## gas-phase reaction SiH3(NMe2) + H2O → SiH2(NMe2)(OH) + H2
transition-state theory on r²SCAN-D4//PBE0-D3(BJ) results
remark: not checked against measurements; the barrier from the reactants' complex may be much higher
log10 of the pseudo-first-order rate constant in s⁻¹ at 100 Pa of co-reactant and 200 °C: -10.4
log10 of the pseudo-first-order rate constant in s⁻¹ at 100 Pa of co-reactant and 300 °C: -8.2
log10 of the pseudo-first-order rate constant in s⁻¹ at 100 Pa of co-reactant and 400 °C: -6.7

## the gas-phase reaction Mo(Me-amd)3 + NH3 → Mo(NH2)(Me-amd)2 + HMe-amd, Me-amd: N,N'-dimethylacetamidinato
transition-state theory on r²SCAN-D4//PBE0-D3(BJ) results
remark: not checked against measurements; the saddle lies below the separated products; a ground state's spin is unsure; the reactants first form a complex; the barrier from the reactants' complex may be much higher
log10 of the pseudo-first-order rate constant in s⁻¹ at 100 Pa of co-reactant and 200 °C: -2.1
log10 of the pseudo-first-order rate constant in s⁻¹ at 100 Pa of co-reactant and 300 °C: -0.1
log10 of the pseudo-first-order rate constant in s⁻¹ at 100 Pa of co-reactant and 400 °C: 1.4